Simulation summary

When Al incorporated on the Mg sublattice in InZn2Rh4Mg [#123] (1 in 4) is calculated with r2SCAN, the ΔE_sub is -1.65 eV.
When Zn substituting for Cd (site 5 of 5) in Cd8Se3Te5 [Cm] (1 in 16) is calculated with r2SCAN, the ΔE_sub is 0.01 eV.
When Sb incorporated on the Bi sublattice in eulytine (Bi4Si3O12) (1 in 8) is calculated with rSCAN (remark: doubtful: it includes the strain energy of another functional's geometry), the ΔE_sub is 0.07 eV.
When Zn incorporated on the Tl sublattice in AlTl2NaF6 [#225] (1 in 8) is calculated with PET-OMat-S+D3(BJ) (machine-learned potential), the ΔE_sub is 2.36 eV.
When Pb incorporated on the In sublattice in Al5InSb6 [#156] (1 in 4) is calculated with PBEsol, the ΔE_sub is 1.09 eV.
We ran PET-OMAD-S (machine-learned potential) on Ti substituting for Mo in MoCoNi2Si5 [I-4m2] (1 in 5) and found that its ΔE_sub is -1.76 eV.
When As incorporated on the Nb sublattice in NbKO3 [#6] (1 in 6) is calculated with r2SCAN, the ΔE_sub is 7.02 eV.
When Cd substituting for Mg in MgScIrPt [P4mm] (1 in 8) is calculated with rev-vdW-DF2 (remark: doubtful: it includes the strain energy of another functional's geometry), the ΔE_sub is 1.15 eV.
We ran LDA on Pd incorporated on the In sublattice in In2Si2O7 [#12] (1 in 6) (remark: doubtful: it includes the strain energy of another functional's geometry) and found that its ΔE_sub is 4.70 eV.
We ran HSE06 on Ag incorporated on the In sublattice (8-fold site) in In3Ir [#136] (1 in 24) and found that its ΔE_sub is 0.13 eV.
We ran LDA on Br incorporated on the Se sublattice in Ga2Se2Te [#109] (1 in 16) (remark: doubtful: it includes the strain energy of another functional's geometry) and found that its ΔE_sub is 0.68 eV.
We ran r2SCAN on Rh incorporated on the Co sublattice in CoNb3 [#223] (1 in 8) and found that its ΔE_sub is -1.22 eV.
We ran MACE-MPA-0 (machine-learned potential) on a substitutional Ta atom in Ir (1 in 27) and found that its ΔE_sub is -2.06 eV.
When Ag incorporated on the Ca sublattice in infinite-layer CuCaO2 (1 in 8) is calculated with HSE06, the ΔE_sub is 6.64 eV.
When Pb incorporated on the Al sublattice in AlGa2Sb3 [#157] (1 in 6) is calculated with r2SCAN (remark: doubtful), the ΔE_sub is 1.28 eV.
When Sc incorporated on the Ti sublattice in SnTi3 [#221] (1 in 24) is calculated with BEEF-vdW (remark: doubtful: it includes the strain energy of another functional's geometry), the ΔE_sub is -0.04 eV.
When Hf incorporated on the Zr sublattice in NbZrSi2As2 [#99] (1 in 4) is calculated with r²SCAN-L (remark: doubtful: it includes the strain energy of another functional's geometry), the ΔE_sub is 0.22 eV.
We ran HSE06 on Ga incorporated on the Nb sublattice in A15 PtNb3 (1 in 24) and found that its ΔE_sub is -0.37 eV.
When In incorporated on the Mg sublattice (site 3 of 3) in SnPd4Mg5 [#123] (1 in 20) is calculated with r2SCAN, the ΔE_sub is 0.50 eV.
When Au incorporated on the Ag sublattice in InAg [#191] (1 in 18) is calculated with HSE06, the ΔE_sub is -0.37 eV.
When Re incorporated on the Zn sublattice in ZnGaInO4 [#160] (1 in 4) is calculated with PET-OMat-S (machine-learned potential), the ΔE_sub is 4.89 eV.
We ran r²SCAN+D3(BJ)-ATM+SOC on Pt substituting for Au (site 1 of 3) in La2Au4Al3Si [P-4m2] (1 in 16) (remark: doubtful: it includes the strain energy of another functional's geometry) and found that its ΔE_sub is -0.70 eV.
We ran HSE06 on Co incorporated on the Fe sublattice in IrFeYSi2 [#119] (1 in 5) and found that its ΔE_sub is -1.16 eV.
We ran HSE06+D3(BJ) on P incorporated on the S sublattice (next to 2 Mo and 1 Zr) in MoWZr2S8 [#25] (1 in 16) and found that its ΔE_sub is 1.77 eV.